Computed values

With HISS, we obtain for Pb2BiSbSe5 (space group No. 8) an average volume per atom of 31.0 Å^3/atom.
Calculations on vanadyl molybdate (space group No. 85) with PBEsol+DMFT yield a maximum long-time d-shell magnetic moment in the paramagnetic phase of 0.941 Bohr magnetons and a largest instantaneous d-shell magnetic moment of 1.610 Bohr magnetons.
With DFT-LDA, we obtain for BaZnCu2P2 (space group P-3m1) an average volume per atom of 17.0 Å^3/atom.
Calculations on PtAu3 (space group No. 123) with r2SCAN meta-GGA (remark: without LO-TO splitting) yield a highest optical phonon frequency at Γ of 159 cm^-1.
Calculations on K2ScSbTe3S (space group No. 6) with DFT (PBEsol) (remark: without LO-TO splitting) yield a highest optical phonon frequency at Γ of 242 cm^-1.
Calculations on Zn2GeTe4 (space group No. 121) (uniaxial strain ∥ [100]: -1.5%) with HSE06 hybrid DFT yield a theoretical bandgap of 1.33 eV.
Calculations on VCo3 (space group No. 221) with HSEsol yield a softest optical mode frequency at q = 0 (negative if unstable) of 217.2 cm^-1.
Calculations on MgBeHg2S4 (space group No. 121) with DFT (PBEsol) yield an electron effective mass m* of 0.15 m₀.
Calculations on LaCo2Ga2B (space group P4/mmm) (+1.12% shear strain between [100] and [001]) with HSE06 hybrid DFT yield a theoretical bandgap of 0.00 eV.
With r2SCAN meta-GGA, we obtain for Ca2Zn2In (space group Immm) an average volume per atom of 24.2 Å^3/atom.
Calculations on silicon(IV) fluoride (space group No. 217) with HSE06+D3 yield a theoretical bandgap of 10.25 eV.
With PET-OMAD-S (machine-learned potential), we obtain for Pt4Pd3Au5 (space group Cm) a VRH shear modulus G of 45.51 GPa, a Young's modulus E in the Hill approximation of 127.2 GPa, a maximum zone-centre vibrational frequency of the computational cell of 201.7 cm^-1, an alloy formation enthalpy from the P-3m1 parent compounds PtPd2 and PtAu2 of -31.72 meV/atom, a Poisson's ratio (Voigt–Reuss–Hill average) of 0.398 and a speed of sound (longitudinal, polycrystalline) of 3.811 km s⁻¹.